Calculated properties

Compound & Symmetry & System & Method & Work function Φ [eV] \\
\hline
L10 iron palladium & No. 123 & (201) slab & r²SCAN & 4.36 \\
B2 CoHf & No. 221 & (110) slab & r²SCAN & 4.13 \\
Hf₂Ir₂Y & No. 139 & (103) slab & r²SCAN & 3.35 \\
ordered Sc₀.₅Al₀.₅HfN & No. 194 & (101̄2) slab & r²SCAN & 3.60 \\
BMg₂Pd₆ & No. 225 & (110) slab & r²SCAN & 4.20 \\
KHf2S4 & P21/m & (12-2) surface & r²SCAN & 3.42 \\
Ni₂SiZn & No. 123 & (001) slab, no spin & r²SCAN & 3.92 \\
ScPt2Zn & Fm-3m & (331) surface & r²SCAN & 4.35 \\
GeOs₃P₂Zr₃ & No. 189 & (202̄1) slab & r²SCAN & 4.11 \\
La6AgSb5 & Cmcm & (010) surface & r²SCAN & 3.83 \\
Nb₂O₆Ta & No. 14 & (100) slab & r²SCAN & 4.33 \\
HfPt₂ & No. 139 & (001) slab & r²SCAN & 4.79 \\
CaNi2Zn3 & P6/mmm & (11-21) surface, no spin & r²SCAN & 3.72 \\
Ru₂ScV & No. 123 & (110) slab & r²SCAN & 3.60 \\
Ta2V3B12 & C2/m & (001) surface & r²SCAN & 6.37 \\
LiHfRh4Ga2 & P4/mmm & (111) surface & r²SCAN & 3.99 \\